Relaxed structures from a DFT study of P on C's site at the C core of the basal 90° Shockley partial in SiC (P63mc)

They can include metastable forms and reference structures, such as a clean host or a free molecule. Learned potentials proposed many of the starting structures, and made any amorphous part.

The defect in the dipole's cell (C447PSi448, net moment 1 μB), relaxed in r2SCAN:
896
Lattice="19.5304 -20.1947 -1.4829 17.7455 20.1947 1.5496 0 0 12.3107" pbc="T T T"
Si 5.316 -2.258 -0.082
C 19.099 -17.969 -0.028
Si 20.893 -17.342 -0.028
C 15.689 -15.425 -0.01
C 20.981 -15.448 -0.007
Si 17.46 -14.801 -0.005
Si 22.771 -14.82 0
C 17.499 -12.908 0.015
C 22.813 -12.916 0.024
Si 15.736 -12.278 0.016
Si 21.039 -12.283 0.022
Si 26.387 -12.307 0.046
C 10.429 -10.419 0.025
C 15.737 -10.398 0.034
C 21.052 -10.388 0.04
Si 13.964 -9.783 0.034
Si 19.272 -9.759 0.041
Si 24.619 -9.742 0.049
C 8.649 -7.955 0.008
Si 10.424 -7.368 0.041
C 31.813 -5.316 0.03
Si 6.925 -4.884 -0.011
Si 28.18 -4.568 0.038
C 6.991 -3.011 -0.046
C 33.736 -2.812 -0.002
C 28.17 -2.597 0.007
Si 31.966 -2.147 -0.015
C 26.399 -10.391 0.051
C 13.944 -7.904 0.052
C 19.251 -7.863 0.059
C 24.616 -7.827 0.063
C 29.973 -7.823 0.052
Si 15.699 -7.262 0.059
Si 21.023 -7.228 0.064
Si 26.4 -7.172 0.064
C 10.418 -5.518 0.066
C 15.649 -5.378 0.083
C 20.97 -5.338 0.083
C 26.384 -5.253 0.077
Si 12.146 -4.827 0.082
Si 17.398 -4.729 0.087
Si 22.74 -4.69 0.09
C 12.091 -2.939 0.123
C 17.285 -2.836 0.109
C 22.622 -2.798 0.116
Si 15.494 -2.221 0.12
Si 20.797 -2.186 0.112
Si 26.222 -2.069 0.123
C 15.274 -0.335 0.148
C 20.576 -0.303 0.128
Si 18.775 0.322 0.121
Si 10.329 -2.419 0.151
Si 13.457 0.278 0.197
Si 24.044 0.367 0.177
C 25.829 -0.221 0.272
C 9.914 -0.583 0.408
C 8.286 -0.553 1.139
C 29.63 -0.193 1.335
C 2.902 -0.316 1.432
Si 4.708 0.304 1.406
Si 31.411 0.385 1.443
C 4.92 2.195 1.446
Si 18.239 -17.332 1.513
C 23.65 -15.462 1.537
C 18.326 -15.44 1.531
Si 14.831 -14.779 1.533
Si 20.106 -14.809 1.535
Si 7.768 -7.362 1.544
C 7.782 -5.505 1.532
C 4.427 -2.877 1.461
C 31 -2.758 1.536
Si 7.887 -2.391 1.46
Si 2.701 -2.213 1.462
Si 34.666 -2.185 1.531
Si 29.209 -2.044 1.51
C 34.878 -0.291 1.499
Si 36.676 0.334 1.509
C 31.586 2.275 1.506
Si 6.754 2.806 1.468
Si 33.357 2.881 1.518
Si 28.165 3.016 1.529
C 6.809 4.7 1.505
C 28.178 4.867 1.545
Si 29.947 5.447 1.544
C 12.206 9.779 1.55
Si 10.429 10.442 1.543
C 15.799 12.309 1.532
C 21.096 12.28 1.536
Si 17.582 12.931 1.53
Si 22.867 12.877 1.539
Si 12.241 12.977 1.529
C 17.643 14.824 1.509
C 22.9 14.754 1.518
Si 14.097 15.486 1.506
Si 19.431 15.451 1.506
C 19.552 17.35 1.476
Si 17.806 17.996 1.476
C 14.857 -12.895 1.552
C 20.15 -12.91 1.557
C 25.484 -12.933 1.579
Si 13.091 -12.276 1.554
Si 18.381 -12.282 1.558
Si 23.708 -12.286 1.568
C 13.089 -10.409 1.569
C 18.389 -10.393 1.576
C 23.724 -10.383 1.583
Si 11.315 -9.813 1.568
Si 16.614 -9.766 1.577
Si 21.941 -9.75 1.583
Si 27.291 -9.74 1.593
C 11.305 -7.95 1.579
C 16.59 -7.876 1.595
C 21.928 -7.848 1.6
C 27.296 -7.814 1.6
Si 13.057 -7.303 1.592
Si 18.354 -7.243 1.601
Si 23.708 -7.205 1.604
Si 29.079 -7.165 1.589
C 13.023 -5.428 1.617
C 18.298 -5.356 1.621
C 23.666 -5.308 1.623
C 29.093 -5.233 1.578
Si 9.543 -4.924 1.602
Si 14.757 -4.755 1.625
Si 20.057 -4.713 1.626
Si 30.924 -4.657 1.566
Si 25.447 -4.641 1.626
C 19.938 -2.821 1.648
Si 18.133 -2.201 1.649
C 10.504 2.08 1.641
C 15.941 2.202 1.643
C 21.249 2.23 1.638
C 26.429 2.388 1.631
Si 12.305 2.767 1.64
Si 17.705 2.838 1.633
Si 22.989 2.875 1.637
C 12.235 4.671 1.599
C 17.615 4.726 1.607
C 22.921 4.76 1.607
Si 8.623 5.294 1.56
Si 14.021 5.331 1.599
Si 19.381 5.364 1.603
Si 24.665 5.427 1.594
C 8.635 7.224 1.553
C 13.991 7.239 1.576
C 19.339 7.257 1.582
C 24.643 7.299 1.578
C 29.954 7.318 1.562
Si 12.203 7.866 1.567
Si 17.559 7.879 1.577
Si 22.869 7.891 1.579
Si 28.18 7.916 1.565
C 17.55 9.771 1.557
C 22.855 9.765 1.563
Si 15.775 10.407 1.551
Si 21.087 10.393 1.557
Si 26.398 10.374 1.567
C 9.556 -3.089 1.661
C 14.656 -2.861 1.654
C 25.351 -2.745 1.659
Si 12.875 -2.262 1.673
Si 23.489 -2.153 1.659
C 12.581 -0.38 1.749
C 17.927 -0.316 1.662
C 23.213 -0.278 1.704
Si 16.119 0.309 1.676
Si 21.42 0.338 1.67
Si 10.701 0.18 1.869
Si 26.627 0.537 1.851
Si 7.469 0.217 2.77
Si 28.825 0.544 2.841
C 5.599 -0.357 2.896
C 7.006 -2.98 3.003
Si 5.325 -2.254 2.987
C 32.24 -0.263 2.994
Si 2.051 0.325 2.975
Si 34.032 0.349 3.033
C 7.674 2.115 2.977
C 2.23 2.217 2.992
C 29.008 2.395 3.048
Si 4.039 2.838 2.989
Si 5.921 5.351 3.041
C 14.975 14.841 3.049
C 20.285 14.806 3.05
Si 22.063 15.418 3.05
Si 16.775 15.465 3.045
C 16.894 17.363 3.02
C 19.097 -17.968 3.05
Si 20.89 -17.34 3.05
C 15.688 -15.425 3.068
C 20.978 -15.447 3.072
Si 17.46 -14.801 3.073
Si 22.768 -14.818 3.077
C 17.499 -12.908 3.093
C 22.811 -12.914 3.102
Si 15.736 -12.278 3.094
Si 21.038 -12.282 3.1
Si 26.387 -12.303 3.123
C 10.429 -10.419 3.103
C 15.737 -10.398 3.111
C 21.051 -10.388 3.118
C 26.399 -10.389 3.129
Si 13.964 -9.782 3.112
Si 19.272 -9.759 3.118
Si 24.619 -9.741 3.126
C 8.65 -7.957 3.087
C 13.944 -7.903 3.128
C 19.252 -7.863 3.136
C 24.616 -7.826 3.14
C 29.973 -7.822 3.129
Si 10.423 -7.362 3.116
Si 15.699 -7.261 3.136
Si 21.024 -7.228 3.141
Si 26.4 -7.171 3.142
C 10.414 -5.51 3.139
C 31.812 -5.316 3.108
Si 6.932 -4.856 3.052
Si 28.18 -4.569 3.115
C 33.736 -2.812 3.076
C 28.17 -2.597 3.085
Si 31.966 -2.148 3.063
C 34.203 2.239 3.055
Si 9.541 2.695 3.135
Si 30.765 2.94 3.052
C 9.525 4.628 3.115
C 14.935 4.71 3.144
C 20.276 4.738 3.147
C 25.545 4.83 3.134
C 30.812 4.816 3.078
Si 11.319 5.298 3.129
Si 16.711 5.353 3.14
Si 22.032 5.38 3.142
Si 27.301 5.462 3.094
C 11.309 7.221 3.108
C 16.671 7.252 3.118
C 21.995 7.267 3.121
C 27.295 7.324 3.102
Si 9.53 7.87 3.093
Si 14.884 7.873 3.112
Si 20.22 7.881 3.118
Si 25.52 7.908 3.113
C 9.536 9.792 3.082
C 14.881 9.772 3.093
C 20.206 9.766 3.099
C 25.511 9.771 3.107
Si 13.104 10.418 3.086
Si 18.437 10.402 3.093
Si 23.737 10.381 3.1
C 13.126 12.329 3.071
C 18.456 12.298 3.072
C 23.739 12.256 3.082
Si 14.918 12.945 3.067
Si 20.231 12.915 3.071
C 15.648 -5.377 3.159
C 20.97 -5.338 3.161
C 26.384 -5.253 3.155
Si 12.143 -4.822 3.159
Si 17.397 -4.728 3.164
Si 22.74 -4.69 3.167
C 12.087 -2.936 3.202
C 17.282 -2.836 3.185
C 22.622 -2.798 3.194
Si 10.325 -2.409 3.229
Si 15.488 -2.22 3.194
Si 20.798 -2.186 3.189
Si 26.222 -2.069 3.201
C 15.26 -0.334 3.219
C 20.577 -0.303 3.205
Si 18.777 0.323 3.197
C 13.246 2.169 3.189
C 18.607 2.215 3.175
C 23.865 2.259 3.181
Si 15.022 2.818 3.176
Si 20.36 2.851 3.172
Si 25.571 2.965 3.168
C 25.829 -0.221 3.349
Si 13.433 0.277 3.262
Si 24.044 0.367 3.255
C 9.9 -0.574 3.514
C 8.312 -0.558 4.172
C 29.629 -0.193 4.413
C 4.432 -2.876 4.535
Si 7.891 -2.391 4.524
Si 2.706 -2.213 4.537
C 2.918 -0.316 4.5
Si 4.74 0.299 4.456
Si 31.411 0.385 4.521
C 4.928 2.19 4.515
Si 6.767 2.781 4.519
C 17.994 19.892 4.533
Si 18.239 -17.331 4.591
C 23.651 -15.462 4.611
C 18.326 -15.44 4.61
Si 14.831 -14.779 4.61
Si 20.105 -14.809 4.614
C 14.857 -12.895 4.63
C 20.15 -12.91 4.635
Si 13.091 -12.276 4.631
Si 18.381 -12.282 4.636
Si 23.708 -12.285 4.645
C 13.089 -10.408 4.646
Si 11.314 -9.811 4.644
Si 7.768 -7.355 4.618
C 7.781 -5.496 4.602
Si 30.924 -4.657 4.644
C 31 -2.758 4.614
Si 34.665 -2.185 4.61
Si 29.209 -2.044 4.588
C 34.875 -0.291 4.577
Si 36.671 0.335 4.587
C 31.586 2.274 4.584
Si 33.357 2.881 4.596
Si 28.165 3.015 4.607
C 6.813 4.687 4.572
C 28.178 4.867 4.623
Si 8.624 5.293 4.636
Si 29.947 5.447 4.621
C 8.634 7.224 4.631
C 29.954 7.318 4.639
Si 12.204 7.866 4.645
Si 28.18 7.916 4.643
C 12.206 9.779 4.627
C 17.55 9.771 4.635
C 22.856 9.765 4.641
Si 10.429 10.443 4.62
Si 15.775 10.407 4.628
Si 21.088 10.394 4.635
Si 26.398 10.374 4.646
C 15.799 12.309 4.609
C 21.099 12.282 4.614
Si 17.582 12.931 4.607
Si 22.87 12.883 4.616
Si 12.241 12.977 4.607
C 17.642 14.824 4.587
C 22.907 14.762 4.594
Si 14.097 15.486 4.584
Si 19.43 15.45 4.584
C 19.548 17.348 4.556
Si 17.803 17.996 4.556
C 25.484 -12.932 4.652
C 18.389 -10.393 4.653
C 23.724 -10.383 4.661
Si 16.614 -9.766 4.654
Si 21.941 -9.75 4.661
Si 27.291 -9.74 4.671
C 11.304 -7.948 4.654
C 16.59 -7.876 4.672
C 21.928 -7.848 4.678
C 27.296 -7.814 4.678
Si 13.057 -7.302 4.668
Si 18.354 -7.243 4.678
Si 23.708 -7.205 4.682
Si 29.079 -7.165 4.667
C 13.023 -5.427 4.693
C 18.298 -5.356 4.698
C 23.666 -5.308 4.701
C 29.093 -5.233 4.656
Si 9.545 -4.92 4.678
Si 14.757 -4.755 4.701
Si 20.057 -4.713 4.703
Si 25.447 -4.641 4.704
C 9.559 -3.087 4.74
C 14.657 -2.861 4.731
C 19.938 -2.821 4.724
C 25.351 -2.745 4.737
Si 12.876 -2.262 4.749
Si 18.133 -2.201 4.724
Si 23.489 -2.153 4.737
C 17.927 -0.316 4.736
Si 16.119 0.309 4.746
Si 21.42 0.338 4.748
C 10.511 2.086 4.717
C 15.941 2.202 4.718
C 21.249 2.23 4.716
C 26.429 2.388 4.709
Si 12.308 2.77 4.716
Si 17.705 2.838 4.71
Si 22.989 2.875 4.715
C 12.237 4.673 4.676
C 17.615 4.727 4.684
C 22.921 4.76 4.684
Si 14.022 5.333 4.676
Si 19.381 5.364 4.681
Si 24.665 5.427 4.672
C 13.991 7.24 4.654
C 19.339 7.258 4.659
C 24.642 7.299 4.656
Si 17.559 7.879 4.654
Si 22.869 7.891 4.657
C 12.586 -0.379 4.827
C 23.213 -0.278 4.782
Si 10.714 0.186 4.949
Si 26.627 0.537 4.929
Si 7.485 0.214 5.792
Si 28.825 0.544 5.919
C 5.611 -0.357 5.962
Si 2.055 0.325 6.042
C 7.679 2.114 6.043
C 19.099 -17.969 6.127
Si 20.893 -17.342 6.126
C 15.688 -15.425 6.146
C 20.98 -15.448 6.149
Si 6.934 -4.856 6.125
C 7.011 -2.979 6.078
Si 5.33 -2.254 6.059
Si 31.966 -2.148 6.141
C 32.24 -0.263 6.072
Si 34.031 0.349 6.112
C 2.232 2.217 6.066
C 34.203 2.24 6.134
C 29.008 2.395 6.126
Si 4.042 2.837 6.057
Si 30.764 2.94 6.13
Si 5.921 5.352 6.107
C 13.126 12.329 6.148
C 18.456 12.299 6.15
Si 14.918 12.945 6.145
Si 20.232 12.916 6.149
C 14.974 14.84 6.126
C 20.287 14.806 6.127
Si 22.066 15.42 6.124
Si 16.774 15.465 6.122
C 16.892 17.362 6.099
Si 17.46 -14.801 6.151
Si 22.771 -14.82 6.154
C 17.499 -12.908 6.171
C 22.813 -12.916 6.179
Si 15.736 -12.278 6.172
Si 21.039 -12.283 6.178
Si 26.387 -12.306 6.2
C 10.429 -10.419 6.18
C 15.737 -10.398 6.189
C 21.052 -10.388 6.195
C 26.399 -10.391 6.206
Si 13.964 -9.783 6.188
Si 19.272 -9.759 6.196
Si 24.619 -9.742 6.204
C 8.65 -7.956 6.161
C 13.945 -7.904 6.204
C 19.251 -7.863 6.214
C 24.616 -7.827 6.218
C 29.973 -7.823 6.207
Si 10.423 -7.362 6.192
Si 15.7 -7.262 6.213
Si 21.024 -7.228 6.219
Si 26.4 -7.172 6.22
C 10.416 -5.51 6.215
C 15.65 -5.378 6.235
C 20.97 -5.338 6.238
C 26.384 -5.253 6.233
C 31.812 -5.317 6.185
Si 12.145 -4.824 6.235
Si 17.398 -4.729 6.24
Si 22.74 -4.69 6.245
Si 28.18 -4.568 6.193
C 33.735 -2.812 6.154
C 28.17 -2.597 6.163
Si 9.547 2.696 6.208
Si 20.359 2.851 6.25
Si 25.571 2.965 6.246
C 9.527 4.628 6.192
C 14.937 4.711 6.221
C 20.276 4.738 6.224
C 25.545 4.83 6.212
C 30.812 4.815 6.156
Si 11.321 5.299 6.205
Si 16.712 5.354 6.218
Si 22.032 5.38 6.219
Si 27.301 5.462 6.171
C 11.31 7.222 6.185
C 16.671 7.252 6.196
C 21.995 7.267 6.198
C 27.294 7.324 6.18
Si 9.53 7.871 6.17
Si 14.885 7.874 6.19
Si 20.22 7.882 6.195
Si 25.52 7.908 6.191
C 9.537 9.792 6.16
C 14.881 9.772 6.17
C 20.207 9.767 6.176
C 25.511 9.77 6.185
Si 13.104 10.418 6.164
Si 18.437 10.403 6.17
Si 23.738 10.382 6.177
C 23.74 12.257 6.16
C 12.092 -2.937 6.279
C 17.285 -2.836 6.261
C 22.622 -2.798 6.271
Si 10.331 -2.408 6.301
Si 15.495 -2.22 6.269
Si 20.797 -2.186 6.266
Si 26.222 -2.069 6.278
C 15.274 -0.335 6.291
C 20.576 -0.303 6.283
Si 13.457 0.278 6.329
Si 18.775 0.322 6.274
Si 24.044 0.367 6.333
C 13.252 2.171 6.265
C 18.606 2.215 6.253
C 23.865 2.259 6.259
Si 15.026 2.82 6.252
C 25.829 -0.221 6.427
C 9.912 -0.567 6.588
C 8.322 -0.555 7.206
C 29.629 -0.193 7.491
Si 4.724 0.301 7.513
C 4.433 -2.876 7.609
Si 7.898 -2.39 7.597
Si 2.706 -2.214 7.611
C 2.913 -0.316 7.57
Si 31.411 0.385 7.599
C 4.928 2.193 7.586
Si 6.76 2.811 7.574
C 6.811 4.703 7.64
C 19.55 17.349 7.631
Si 17.804 17.996 7.632
C 17.997 19.892 7.606
Si 18.24 -17.332 7.668
C 23.653 -15.466 7.689
C 18.327 -15.44 7.687
Si 14.831 -14.779 7.688
Si 20.106 -14.809 7.691
C 14.857 -12.895 7.707
C 20.15 -12.911 7.712
C 25.486 -12.937 7.732
Si 13.091 -12.276 7.709
Si 18.382 -12.282 7.713
Si 23.709 -12.288 7.723
C 13.089 -10.409 7.724
C 18.389 -10.394 7.731
C 23.725 -10.385 7.739
Si 11.315 -9.813 7.721
Si 16.614 -9.766 7.732
Si 21.942 -9.751 7.738
Si 27.291 -9.741 7.749
C 11.306 -7.951 7.73
C 16.59 -7.877 7.75
Si 7.769 -7.359 7.693
Si 13.059 -7.305 7.744
Si 29.079 -7.165 7.745
C 7.784 -5.501 7.675
C 29.093 -5.233 7.734
Si 30.924 -4.657 7.722
C 31 -2.758 7.692
Si 34.666 -2.185 7.687
Si 29.209 -2.044 7.665
C 34.878 -0.291 7.654
Si 36.676 0.334 7.664
C 31.586 2.275 7.662
Si 33.356 2.881 7.674
Si 28.165 3.015 7.685
C 28.178 4.867 7.7
Si 8.625 5.296 7.71
Si 24.665 5.427 7.75
Si 29.947 5.447 7.699
C 8.635 7.225 7.708
C 13.992 7.241 7.731
C 19.339 7.258 7.737
C 24.642 7.299 7.733
C 29.954 7.318 7.717
Si 12.204 7.867 7.722
Si 17.559 7.879 7.732
Si 22.869 7.891 7.734
Si 28.18 7.916 7.72
C 12.206 9.779 7.705
C 17.55 9.771 7.712
C 22.856 9.765 7.718
Si 10.429 10.443 7.698
Si 15.776 10.408 7.706
Si 21.088 10.395 7.712
Si 26.398 10.375 7.722
C 15.799 12.309 7.687
C 21.099 12.283 7.692
Si 17.582 12.931 7.685
Si 22.871 12.884 7.693
Si 12.241 12.977 7.685
C 17.642 14.824 7.665
C 22.908 14.763 7.671
Si 14.097 15.486 7.662
Si 19.43 15.451 7.66
C 21.929 -7.848 7.755
C 27.296 -7.815 7.755
Si 18.354 -7.243 7.756
Si 23.708 -7.205 7.76
C 13.028 -5.432 7.767
C 18.298 -5.356 7.776
C 23.666 -5.309 7.778
Si 9.547 -4.924 7.753
Si 14.762 -4.757 7.778
Si 20.057 -4.713 7.781
Si 25.446 -4.641 7.781
C 9.566 -3.087 7.815
C 14.668 -2.864 7.806
C 19.938 -2.821 7.802
C 25.35 -2.745 7.815
Si 12.891 -2.268 7.822
Si 18.133 -2.202 7.802
Si 23.488 -2.153 7.814
C 17.927 -0.317 7.814
Si 16.12 0.308 7.824
Si 21.419 0.338 7.825
C 10.522 2.082 7.792
C 15.942 2.201 7.796
C 21.248 2.23 7.793
C 26.429 2.388 7.787
Si 12.316 2.774 7.792
Si 17.705 2.837 7.788
Si 22.989 2.874 7.793
C 12.24 4.675 7.754
C 17.616 4.726 7.762
C 22.921 4.76 7.762
Si 14.024 5.334 7.754
Si 19.381 5.364 7.759
C 12.627 -0.381 7.887
C 23.212 -0.278 7.859
Si 10.791 0.187 7.991
Si 26.627 0.537 8.007
Si 7.388 0.308 8.714
C 5.586 -0.354 9.024
Si 28.824 0.544 8.997
C 7.003 -2.999 9.143
Si 5.327 -2.257 9.133
C 32.241 -0.263 9.15
Si 2.061 0.324 9.122
C 2.235 2.215 9.143
C 7.665 2.158 9.099
Si 4.045 2.834 9.136
C 19.1 -17.969 9.205
Si 20.895 -17.343 9.204
C 15.689 -15.425 9.223
C 20.981 -15.449 9.226
Si 17.46 -14.801 9.229
Si 22.772 -14.821 9.232
C 17.499 -12.908 9.248
Si 15.736 -12.278 9.249
C 8.65 -7.955 9.24
Si 6.927 -4.877 9.192
C 33.736 -2.812 9.232
C 28.17 -2.597 9.24
Si 31.966 -2.147 9.218
Si 34.033 0.349 9.189
C 34.204 2.24 9.211
C 29.008 2.395 9.204
Si 30.764 2.94 9.207
C 30.812 4.816 9.233
Si 5.924 5.346 9.189
Si 27.301 5.462 9.249
Si 9.53 7.87 9.248
C 9.537 9.791 9.238
C 14.882 9.773 9.248
Si 13.104 10.418 9.242
Si 18.437 10.403 9.248
C 13.126 12.329 9.226
C 18.456 12.299 9.227
C 23.74 12.257 9.237
Si 14.918 12.945 9.223
Si 20.232 12.916 9.226
C 14.975 14.841 9.204
C 20.287 14.806 9.204
Si 22.065 15.419 9.199
Si 16.775 15.465 9.2
C 16.894 17.363 9.176
C 22.813 -12.917 9.256
Si 21.04 -12.283 9.255
Si 26.388 -12.307 9.278
C 10.429 -10.418 9.258
C 15.737 -10.398 9.267
C 21.052 -10.389 9.273
C 26.399 -10.392 9.284
Si 13.964 -9.783 9.267
Si 19.272 -9.759 9.274
Si 24.619 -9.742 9.282
C 13.944 -7.904 9.283
C 19.251 -7.863 9.292
C 24.616 -7.827 9.296
C 29.973 -7.823 9.285
Si 10.425 -7.368 9.267
Si 15.7 -7.262 9.292
Si 21.024 -7.229 9.297
Si 26.4 -7.172 9.297
C 10.422 -5.518 9.287
C 15.65 -5.378 9.314
C 20.97 -5.338 9.316
C 26.384 -5.253 9.31
C 31.813 -5.316 9.263
Si 12.157 -4.835 9.312
Si 17.398 -4.729 9.319
Si 22.74 -4.69 9.323
Si 28.18 -4.569 9.271
C 17.286 -2.837 9.341
C 22.621 -2.798 9.349
Si 15.495 -2.222 9.349
Si 20.797 -2.186 9.344
C 13.251 2.169 9.345
C 18.606 2.215 9.331
C 23.865 2.259 9.337
Si 9.551 2.698 9.278
Si 15.026 2.819 9.331
Si 20.359 2.85 9.328
Si 25.571 2.965 9.324
C 9.528 4.628 9.268
C 14.937 4.71 9.299
C 20.276 4.737 9.302
C 25.545 4.83 9.29
Si 11.322 5.3 9.283
Si 16.712 5.354 9.296
Si 22.032 5.38 9.297
C 11.31 7.222 9.263
C 16.671 7.252 9.274
C 21.995 7.267 9.276
C 27.295 7.324 9.257
Si 14.885 7.874 9.268
Si 20.22 7.882 9.273
Si 25.52 7.908 9.268
C 20.207 9.766 9.254
C 25.511 9.771 9.262
Si 23.738 10.382 9.255
C 12.117 -2.955 9.354
Si 10.366 -2.441 9.369
Si 26.222 -2.069 9.356
C 15.275 -0.336 9.373
C 20.575 -0.303 9.361
Si 13.461 0.277 9.413
Si 18.775 0.322 9.353
Si 24.043 0.367 9.41
C 25.828 -0.221 9.505
C 10.118 -0.587 9.597
P 8.412 -0.479 10.362
C 29.63 -0.193 10.568
Si 4.741 0.302 10.611
Si 18.24 -17.332 10.746
C 4.437 -2.871 10.689
Si 7.865 -2.576 10.714
Si 2.707 -2.212 10.69
Si 29.209 -2.044 10.743
C 2.922 -0.316 10.652
C 34.879 -0.291 10.732
Si 36.677 0.334 10.741
Si 31.411 0.385 10.676
C 4.929 2.188 10.67
C 31.586 2.275 10.739
Si 6.76 2.784 10.673
C 6.814 4.686 10.726
C 17.643 14.824 10.742
C 22.903 14.757 10.748
Si 14.097 15.486 10.74
Si 19.432 15.451 10.738
C 19.553 17.35 10.709
Si 17.806 17.996 10.709
C 18.002 19.892 10.685
C 23.653 -15.466 10.768
C 18.327 -15.44 10.764
Si 14.831 -14.779 10.766
Si 20.107 -14.81 10.769
C 14.857 -12.895 10.785
C 20.15 -12.911 10.79
C 25.486 -12.937 10.809
Si 13.091 -12.276 10.787
Si 18.382 -12.282 10.791
Si 23.71 -12.288 10.801
C 13.089 -10.408 10.802
C 18.389 -10.394 10.809
C 23.725 -10.385 10.816
Si 11.314 -9.813 10.8
Si 16.614 -9.766 10.809
Si 21.942 -9.751 10.816
Si 27.291 -9.741 10.826
C 11.304 -7.949 10.81
C 16.59 -7.877 10.828
C 21.929 -7.849 10.833
C 27.296 -7.815 10.833
Si 7.767 -7.359 10.773
Si 13.058 -7.306 10.826
Si 18.354 -7.243 10.834
Si 23.708 -7.205 10.837
Si 29.079 -7.165 10.823
C 7.781 -5.495 10.759
C 29.093 -5.233 10.811
Si 9.561 -4.948 10.832
Si 30.924 -4.657 10.799
C 31 -2.758 10.769
Si 34.667 -2.185 10.764
Si 33.357 2.881 10.752
Si 28.165 3.016 10.762
C 12.237 4.673 10.832
C 17.615 4.726 10.84
C 22.921 4.76 10.84
C 28.178 4.867 10.778
Si 8.625 5.291 10.79
Si 14.023 5.333 10.832
Si 19.381 5.364 10.836
Si 24.665 5.427 10.827
Si 29.947 5.447 10.777
C 8.635 7.222 10.786
C 13.991 7.24 10.809
C 19.339 7.257 10.814
C 24.642 7.299 10.811
C 29.954 7.318 10.795
Si 12.204 7.866 10.801
Si 17.559 7.879 10.81
Si 22.869 7.891 10.812
Si 28.18 7.916 10.798
C 12.206 9.779 10.783
C 17.55 9.771 10.79
C 22.856 9.765 10.796
Si 10.429 10.442 10.776
Si 15.776 10.408 10.784
Si 21.087 10.393 10.79
Si 26.398 10.374 10.8
C 15.799 12.309 10.765
C 21.097 12.281 10.769
Si 17.583 12.931 10.762
Si 22.868 12.879 10.77
Si 12.241 12.977 10.762
C 13.026 -5.432 10.851
C 18.298 -5.356 10.854
C 23.666 -5.309 10.856
Si 14.761 -4.758 10.858
Si 20.057 -4.713 10.859
Si 25.446 -4.641 10.859
C 9.585 -3.116 10.886
C 14.667 -2.864 10.888
C 19.938 -2.821 10.881
C 25.35 -2.745 10.893
Si 12.891 -2.269 10.907
Si 18.133 -2.202 10.882
Si 23.488 -2.153 10.892
C 17.927 -0.317 10.894
C 23.212 -0.278 10.937
Si 16.119 0.308 10.907
Si 21.419 0.338 10.903
C 10.51 2.08 10.874
C 15.941 2.201 10.876
C 21.248 2.23 10.871
C 26.429 2.388 10.864
Si 12.312 2.774 10.872
Si 17.705 2.837 10.866
Si 22.989 2.874 10.87
C 12.637 -0.382 10.99
Si 10.801 0.193 11.111
Si 26.627 0.537 11.084
Si 28.825 0.544 12.074
C 5.553 -0.352 12.157
C 32.241 -0.263 12.227
Si 2.06 0.324 12.202
Si 7.338 0.31 12.177
C 2.234 2.215 12.222
C 7.65 2.16 12.24
Si 4.044 2.834 12.22
Si 34.033 0.349 12.266
C 34.204 2.239 12.288
C 29.008 2.395 12.282
Si 30.764 2.94 12.285
C 9.524 4.626 12.347
C 30.812 4.816 12.311
Si 5.924 5.345 12.269
Si 27.301 5.462 12.327
C 11.309 7.22 12.341
C 27.295 7.325 12.335
Si 9.53 7.87 12.326
Si 14.885 7.873 12.346
Si 25.52 7.908 12.346
C 9.536 9.791 12.315
C 14.881 9.772 12.326
C 20.206 9.766 12.332
C 25.511 9.771 12.34
Si 13.104 10.418 12.319
Si 18.437 10.402 12.326
Si 23.738 10.381 12.333
C 13.126 12.329 12.304
C 18.456 12.299 12.305
C 23.739 12.256 12.315
Si 14.918 12.945 12.3
Si 20.232 12.916 12.304
C 14.975 14.841 12.282
C 20.288 14.808 12.282
Si 22.067 15.418 12.28
Si 16.776 15.465 12.277
C 16.894 17.363 12.253
C 13.249 2.169 12.425
C 18.606 2.215 12.409
C 23.865 2.259 12.414
Si 9.54 2.694 12.374
Si 15.024 2.819 12.41
Si 20.359 2.851 12.406
Si 25.571 2.965 12.401
C 14.936 4.71 12.377
C 20.276 4.738 12.38
C 25.545 4.83 12.367
Si 11.319 5.298 12.362
Si 16.711 5.354 12.374
Si 22.032 5.38 12.375
C 16.671 7.252 12.351
C 21.995 7.267 12.354
Si 20.22 7.881 12.35
C 18.001 19.892 13.762
